Computed values

When Sc4InGaN6 in C2/m is calculated with LDA, the calculated smallest direct gap is 1.463 eV.